{"compound": "one sulfur atom on free-standing monolayer hexagonal BN with a four-atom pore made by removing one B and its three neighbours", "system": "at the transition state for passing through", "method": "r²SCAN+rVV10", "remark": "bonds of the sheet break open; within the noise", "guest-only harmonic frequency, 3rd highest mode (sheet fixed, imaginary shown negative) [1/cm]": -11}
{"compound": "one Br atom on free-standing monolayer 1H-WSe2 with two Se vacancies, one in each face and as close as they can be", "system": "where it lands", "method": "r²SCAN+rVV10", "max. harmonic vib. freq. of the guest (frozen host) [1/cm]": 181, "harmonic wavenumber ν̃ of the 2nd highest guest mode (rigid membrane) [1/cm]": 174, "3rd highest guest harmonic frequency in the rigid-membrane approximation [1/cm]": 172}
{"compound": "one C atom on free-standing graphene with a divacancy whose 4 rim atoms are replaced by N and O in turn", "system": "where it lands", "method": "r²SCAN+rVV10", "max. harmonic vib. freq. of the guest (frozen host) [1/cm]": 1010, "harmonic wavenumber ν̃ of the 2nd highest guest mode (rigid membrane) [1/cm]": 347, "3rd highest guest harmonic frequency in the rigid-membrane approximation [1/cm]": 215}